Simulation summary

Compound	Space group	Method	Result
CaPbCdO2ICl	Cm	GGA-PBEsol	ΔE_f -1.62 eV per atom
BaCa2Pb3S6	C2/m	r²SCAN	mass density 5.347 g/cc; average nearest-neighbor distance ⟨d_NN⟩ 2.888 Å; lattice parameter a 7.336 Å; unit cell dimension b 12.65 Å; c 7.319 Å; angle between the a and c axes of the conventional cell 109.4 °